Simulation summary

Formula & Space group & Case & Functional & Remark & Result \\
\hline
vacancy-compensated La-doped Pca2₁ HfO$_{2}$, La on 6.25% of cation sites and vacancies on 1.56% of O sites & - & (001) layer under equibiaxial strain of +1%, one Hf$_{30}$La$_{2}$O$_{63}$ special quasi-random cell, domain-wall-free switching through Pbcm with oxygen displaced across the cation layers & LDA & the same calculation in r2SCAN+rVV10 missed its lab check; real films switch at far lower fields & intrinsic E$_{c}$ from the steepest slope of the path (forward) 17.7 MV/cm; intrinsic coercive field from max. dE/dP along the path, backward switching 17.5 MV/cm \\
GeH$_{2}$(SiH$_{3}$)-H + NH$_{2}$O⁻ (aqueous Ge-H cleavage, SiGe cluster model) & - & 3 additional explicit water molecules, 1 M etchant, associative mechanism & ωB97M-V/C-PCM//B3LYP-D4 & this method missed its lab check; ωB97M-V's barriers for Ge and SiGe are far above those from measured etch rates & overall free-energy barrier ΔG‡ (25 °C, largest climb from the reactants or any earlier minimum) 118.2 kJ mol⁻¹; log10 of the Eyring rate constant per bond (s⁻¹) at 25 °C and 1 M etchant -7.9 \\
tetragonal (P42/nmc) HfO2 with Gd on 12.5% of the cation sites and compensating vacancies on 3.12% of the O sites & - & clamped to the polar phase's (111) plane at +2% biaxial strain, in its own lowest orientation, one quasi-random Hf28Gd4O62 cell & HSE06 on r2SCAN+rVV10 geometries & the same calculation in r2SCAN+rVV10 missed its lab check; the tetragonal cell is distorted, and is tetragonal only on average & energy difference from the polar Pca2_1 film, E − E$_{film}$(Pca2_1) -16.3 meV per formula unit \\
initially bare tetragonal SrTiO3(001), SrO-ended, after replacing 7.4 O per nm² by 2 Cl each & - & 1.21 nm² cell & RPBE//r2SCAN+rVV10 & a rebuilt layer, which a real surface needn't reach & shift of the vacuum level from the unmodified surface, relative to the potential deep in the slab 4.18 eV \\
amorphous multicomponent oxide with In, Ga and Zn cations in a mole ratio of 3:1:1 & - & O atom (bonded to 2 In, 1 Ga and 1 Zn; 2.95 Å from the defect) at interstitial H (charge +1; as a hydroxyl; nearest metals Zn at 2.4 Å, In at 2.6 Å, In at 2.7 Å, In at 2.8 Å and In at 3.4 Å) & r2SCAN & not checked against measurements; a learned potential made the glass; without the cell's charged background, about 0.2 eV higher per unit of positive charge; with the core hole its sign may differ & O 1s binding energy shift in the initial-state approximation, relative to the O mean in the pristine film 0.61 eV; initial-state chemical shift of the O 1s XPS binding energy from the same atom's defect-free value 0.23 eV \\
clean Ru(0001) & - & band of the antisymmetric Si-Cl stretch of Cl bonded to Ru and Si (one mode per cell) at the reacting site after the step SiCl4 → SiCl3* + Cl*, slab model with a cell area of 1.0 nm² & r2SCAN+rVV10 & such values missed their lab check in r2SCAN+rVV10; the product may have lower forms & ν̃_harm 376 1/cm \\
Re_5 cluster on β-Si$_{3}$N$_{4}$(10$\bar{1}$0) with 4.5 NH$_{2}$ and 4.5 NH groups per nm² & - & most stable flat-lying geometry & r2SCAN+rVV10 & - & minimum Re–Re distance within the cluster 2.25 Å; d$_{min}$ to surface N 2.27 Å; net Bader charge of the cluster 0.00 e; sum of the Hirshfeld spin moments of the cluster atoms 2.6 μB; cluster–support adhesion energy, E$_{adh}$ (gas-phase cluster fixed in the adsorbed geometry as reference, positive for binding) 4.25 eV \\
Rh(CH$_{2}$CHCH$_{2}$)(CO)$_{2}$* → Rh(CH$_{2}$CHCH$_{2}$)(CO)* + CO* on CH$_{3}$CH(CH$_{2}$)CH$_{3}$-precovered (2.0 nm⁻²) Al/Rh-terminated RhAl(110) & - & periodic surface cell of 1.01 square nanometres & harmonic transition-state theory on RPBE//rev-vdW-DF2 & the layer rearranges into a higher form than its reference, and a lower one may exist; may be too fast, as any rise to the separated fragments isn't counted & log10 k$_{fwd}$ (s⁻¹) at 200 °C 13.0; log10 k$_{fwd}$ (s⁻¹) at 300 °C 13.1; log10 k$_{fwd}$ (s⁻¹) at 400 °C 13.1; decadic logarithm of the reactive sticking coefficient at 300 °C in the absence of blocking by the layer -0.1 \\
gas-phase reaction Pt(CH$_{3}$)$_{2}$(cod) + SiH$_{2}$Cl$_{2}$ → Pt(SiHCl$_{2}$)(CH$_{3}$)(cod) + CH$_{4}$ & - & cod: 1,5-cyclooctadiene & ωB97X-D3(BJ) & - & ΔS$_{r}$(T = 298 K, P = 1 bar) -23.6 J/(mol K); ZPE contribution to the enthalpy of reaction 1.9 kJ mol⁻¹ \\
magnesium substituting for nickel at the Σ5 (310)[001] symmetric tilt grain boundary in fluorite NiSi$_{2}$ & - & A = 0.92 nm² per solute & r2SCAN & not checked against measurements; may depend strongly on the coverage; the fracture surfaces are metastable; the cut leaves faces that lie above the crystal's plain ones & effect of solute on work of separation, per solute atom, Rice-Wang (positive = cohesion-enhancing, negative = embrittling), without solute rearrangement to other surface sites -0.82 eV; ΔW$_{sep}$ per unit area, no solute redistribution after cleavage -0.14 J/m2; energy to transfer the solute from a substitutional site in bulk NiSi$_{2}$ to the free-surface site where cleavage leaves it -3.87 eV \\
CaSi & Cmcm & interstitial C next to a vacancy of Ca & PBEsol + defect scattering theory & not checked against measurements; only metastable, as the same atoms are lower as a pair & Δρ$_{0}$,avg/c in the dilute limit 55.0 μΩ cm per at.% \\
4H-SiC & - & Rh interstitial (Rh$_{\mathrm{i}}$), 4H polytype, charge 0, spin 1/2, about C1 symmetry, nucleus: Rh with 4 C at 1.96 to 2.21 Å and 6 Si at 2.14 to 2.57 Å, part of the defect, 1.96 Å from the atom with the most spin & DD-PBE0 on HSE06 geometries & - & spin-up minus spin-down electron count in the atom's Voronoi cell 0.248 electrons \\